DFT results

MACE-MPA-0 (machine-learned potential) predicts that tetragonal Ba2TiPbO6 (P4/mmm) has a B0 of 123 GPa.